Computed values

At the r2SCAN level, Mn2NiGaN (space group P4/mmm, #123) shows a formation energy of -0.36 eV per atom.

At the r2SCAN level, Ca2Pd4CuGa3 (space group P-4m2, #115) shows a formation energy of -0.68 eV per atom.

At the r2SCAN level, KV3O6(SeO3)2 (space group P6_3, #173) shows a formation energy of -1.94 eV per atom.

At the r2SCAN+rVV10 level, PtGa2I6Cl2 (space group C2/m, #12) shows a formation energy of -0.63 eV per atom.

At the r2SCAN+U level, NiIrF6 (space group P-31c, #163) shows a formation energy of -1.91 eV per atom.

At the r2SCAN+rVV10 level, Ac2TeS2 (space group P-3m1) shows a formation energy of -2.38 eV per atom.

At the r2SCAN+U level, RbPb2MoF8 (space group P2/m, #10) shows a formation energy of -2.70 eV per atom.

According to r2SCAN+U, nickel(III) fluoride (NiF3) (space group C2, #5) has a formation energy of -1.77 eV per atom.